Q: What does r²SCAN+rVV10 give for the reaction CoCl2(NH3)* + NH3(g) → CoCl2(NH3)2* at a top Co atom (originally bonded to 5 O) on clean CoO(100) surface (surface area of 1.42 nm² per cell) (remark: not checked against measurements)?
A: The reaction energy of the ligand's uptake is -0.53 eV.